According to r2SCAN+rVV10, butanal adsorbed on bare β-Mo2N(001) (adsorbed as the whole molecule, 0.69 per square nanometre) (remark: the surface is metastable, as it has a lower form) has a Bader charge on the adsorbate (net, positive for electron loss) of -0.93 e and a ΔΦ of -0.30 eV.
At the PBEsol ΔSCF on r2SCAN+rVV10 geometries level, an F atom (in C5HF6O2; bonded to C; F-C 1.34 Å; one of 3 alike) of reacted hexafluoroacetylacetone (enol) (split into C5HF6O2 (on Hf) and H (on O)) on bare m-HfO2(-111) surface (surface concentration Γ = 0.76 nm⁻²) (remark: its lab check passed, but had no case like this; other products may be lower) shows a BE(F 1s) relative to E_vac of the surface prior to adsorption (single-line experimental calibration) of 693.43 eV.